| Formula | Space group | Case | Functional | Remark | Surface energy [J m-2] |
|---|---|---|---|---|---|
| (100)-oriented melilite-type Be2Y2SiO7 surface | - | thickness t = 7.3 Å | r²SCAN+D3(BJ) | - | 1.6 |
| (110)-oriented tetragonal Ta2NbWC4 surface | P4mm | thickness t = 4.4 Å | r²SCAN+SOC | doubtful: it includes the strain energy of another functional's geometry | 1.6 |
| (010)-oriented orthorhombic PtAg surface | Pmmn | thickness t = 11.8 Å | HSEsol+SOC | doubtful: it includes the strain energy of another functional's geometry | 1.3 |
| (110)-oriented tetragonal PdNi3 surface | P4/mmm | thickness t = 7.3 Å | PBEsol | - | 2.2 |